{"formula": "La₂Pd₄Sn₃Sb", "sg": "P4̄m2", "xc": "r²SCAN", "CIELAB lightness L*": 76, "a* coordinate in CIELAB color space": 0.00, "CIE b*": 18, "C* value in CIELAB color space": 18}
{"formula": "VMnGa", "sg": "I4mm", "xc": "r²SCAN", "Js [T]": 0.27, "DOS spin polarization at EF [%]": 40}